{"formula": "YGa2AlN4", "sg": "Pmm2", "xc": "PBEsol", "bulk modulus B0 [GPa]": 157}
{"formula": "LiYPtSi", "sg": "F-43m", "xc": "PBEsol", "bulk modulus B0 [GPa]": 117}
{"formula": "BaSnN2", "sg": "I-42d", "xc": "PET-OMAD-S (machine-learned potential)", "bulk modulus B0 [GPa]": 83}
{"formula": "RbO", "sg": "Immm", "xc": "PBEsol", "bulk modulus B0 [GPa]": 29}
{"formula": "Hg2Be2SSe3", "sg": "P3m1", "xc": "PBEsol", "bulk modulus B0 [GPa]": 62}
{"formula": "Ti2AgAl3", "sg": "P3m1", "xc": "PET-OMat-S (machine-learned potential)", "bulk modulus B0 [GPa]": 92}
{"formula": "Ba2GeO4", "sg": "Fddd", "xc": "PBEsol", "bulk modulus B0 [GPa]": 73}
{"formula": "TiTaCN", "sg": "R-3m", "xc": "PET-OMAD-S (machine-learned potential)", "bulk modulus B0 [GPa]": 275}